Task: estimate the r²SCAN+U+rVV10 result for the (001) surface of beta′-MoO3 (P21/c).
Answer: E<sub>vac</sub> − E<sub>VBM</sub> 8.02 eV
In experiments on MoO3 (Pnma), the ionisation energy is 9.5 eV.

Q: What does r²SCAN+rVV10 give for orthorhombic La<sub>5</sub>Si<sub>2</sub>Bi<sub>2</sub> (Cmce)?
A: The volume per atom is 30.9 Å3/atom.

Task: estimate the HSE06 result for HgInAsSe (R3m).
Answer: calculated min. direct gap 0.20 eV and calculated E<sub>gap</sub> with SO coupling 0.08 eV

Q: What does r²SCAN+rVV10 give for NbNiAs (Pnma)?
A: The magnetization M is 0.00 Bohr magnetons per atom.

Task: estimate the HSE06 result for rhombohedral LaHBrF (R-3m).
Answer: magnetization M 0.00 Bohr magnetons per atom

Task: estimate the r²SCAN result for tetragonal Y<sub>2</sub>Pt<sub>4</sub>AlSi<sub>3</sub> (P-4m2).
Answer: magnetization M 0.00 Bohr magnetons per atom

Task: estimate the r²SCAN result for orthorhombic cobalt monoarsenide (CoAs) (Pnma).
Answer: formation enthalpy -0.19 eV per atom
Experimentally, it has a formation enthalpy of -13.6 kcal/mol (CoP type, 298 K).

Q: What does r²SCAN+rVV10 give for orthorhombic silicon monoselenide (SiSe) (Pmna)?
A: The magnetization M is 0.00 Bohr magnetons per atom.